Calculated properties

| Formula | Symmetry | Method | Calculated band gap [eV] |
|---|---|---|---|
| Tl2Mg(SeO3)2 | R-3m | HSE | 4.14 |
| Sc4InSe6 | Cmcm | HSE | 0.00 |